Calculated properties

DFT (PBEsol) gives ScNbPt2Sn2(100) surface (Pmn21, #31) (slab thickness = 6.6 Å) an average nearest-neighbor distance of 2.647 Å, a slab thickness between the outermost nuclei of 4.948 Å and a smallest interatomic separation of 2.576 Å.
HSE06 hybrid DFT predicts that InGaSe3(010) surface (Cc, #9) (slab thickness = 17.9 Å) has an average nearest-neighbor distance of 2.424 Å, a slab thickness between the outermost nuclei of 16.74 Å and a smallest interatomic separation of 2.332 Å.
r2SCAN meta-GGA predicts that Ti2GaGe3(010) surface (Amm2, #38) (slab thickness = 10.9 Å) has an average nearest-neighbor distance of 2.584 Å, a slab thickness between the outermost nuclei of 9.530 Å and a smallest interatomic separation of 2.503 Å.
r2SCAN meta-GGA gives Hf2Nb2CN2(010) surface (Imm2, #44) (slab thickness = 11.2 Å) an average nearest-neighbor distance of 2.166 Å, a slab thickness between the outermost nuclei of 9.269 Å and a smallest interatomic separation of 2.086 Å.